Calculated properties

We ran HSE on NiTeSe (P3m1, no. 156) and found that its volume is 21 Å³/atom.
When antiperovskite Sc3BPb is calculated with GGA-PBEsol, the longitudinal speed of sound in a polycrystal is 5.504 km/s, the transverse speed of sound in a polycrystal is 3.455 km/s and the elastic Debye temperature is 418.2 K.